Task: estimate the PBEsol on HSE06 geometries result for interstitial W in wurtzite GaN in P63mc (charge +3, spin 1/2, about Cs symmetry, nucleus: Ga with 4 N at 1.86 to 2.12 Å and 1 Ga at 2.48 Å, 3.29 Å from the atom with the most spin, mean of 2 alike).
Answer: ⁶⁹Ga quadrupolar coupling constant CQ -38.9 MHz and spin density integrated over the atom's Voronoi cell 0.010 electrons